Fe1 Ta1 Te2 in P3m1, two-dimensional (2D) nanosheet, 3-layer / TASK / magnetic moment: 0.25 Bohr magnetons per atom
I1 Np1 O1 in P4/nmm / rVV10 / magnetic moment: 1.33 Bohr magnetons per atom
Bi2 U1 in P4/nmm, (100) face, 4.4 Å slab / r2SCAN (remark: not the ground state) / magnetic moment: 0.71 Bohr magnetons per atom
O1 Pr1 Sb1 Zn1 in P4/nmm / PBEsol / magnetic moment: 0.50 Bohr magnetons per atom
Al2 Co1 Ta1 in P4/mmm, (110) face, 12.0 Å slab / v2-sregTM / magnetic moment: 0.14 Bohr magnetons per atom
Ag1 In2 Mn1 Se4 in I-42m / r2SCAN / magnetic moment: 0.54 Bohr magnetons per atom
Fe1 Ni6 in R-3, (10-11) face, 12.3 Å slab / HSE06 / magnetic moment: 1.23 Bohr magnetons per atom
B12 Np1 in Fm-3m, (001) face, 7.4 Å slab / v2-sregTM / magnetic moment: 0.22 Bohr magnetons per atom